DFT results

BeGeSb2 (I-42d) by r2SCAN (remark: doubtful: the gap is so narrow that the bands may be inverted) → average electron effective mass 0.27 mₑ
rhombohedral Ni3C (R-3c) by PBEsol+DMFT → long-time d-shell moment in the paramagnet (maximum over sites) 0.057 μ_B, largest instantaneous d-shell magnetic moment 1.051 μ_B, m*/m_band 1.353